Calculated properties

Within r²SCAN, PdP2 (C2/c) is found to have a crystallographic density Dx of 5.52 g/cc and an energy of cohesion of 4.12 eV atom⁻¹. Experiment gives it a density of 5.631 g/cm³ (monoclinic, single crystal, X-ray density, single-crystal X-ray diffraction).
Within r2SCAN, against HSE06's band edges, a Na interstitial defect (Na_i) in tetragonal B2BeO4 (No. 122) is found to have a donor level below the CBM of 5.09 eV, an EA − EV of 4.49 eV and a min(ET − EV, EC − ET) for the deepest defect level of 4.49 eV.